## Zn3BeS4 (space group P-43m)
PBEsol results
hole mass (harmonic mean over directions): 0.453 m_e
shear modulus (Hill average): 40.47 GPa
Young's modulus (Hill average): 104.5 GPa
elastic constant C11: 118.1 GPa
elastic constant C12: 65.89 GPa

## ordered Al0.375Ga0.625P0.375As0.5Sb0.125 (space group Pm)
PBEsol+D3 results
hole mass (harmonic mean over directions): 0.196 m_e

## ScNaSeTe (space group R3m)
PBEsol results
remark: doubtful: two programs disagree under PBEsol
hole mass (harmonic mean over directions): 0.296 m_e

## Ba2MgCl6 (space group P-62m)
TASK results
hole mass (harmonic mean over directions): 1.506 m_e